Computed values

| Compound | Case | Functional | Remark | Mean effective coordination number of Ge | Mean bond length of Ge [Å] | Mean Bader charge of Ge [e] | Mean change in the bond vectors far from the dopants [Å] |
|---|---|---|---|---|---|---|---|
| Pca2_1 ZrO2 (100) slab in vacuum (6 cation layers) | polar axis c, 1×2 cell, bare, doped with 1 Ge for Zr per 51 Å² cell, dopants in the second cation layer | r2SCAN+rVV10 | not checked against measurements; includes the doped film's leaving its phase | 4.0 | 1.788 | 2.45 | 0.30 |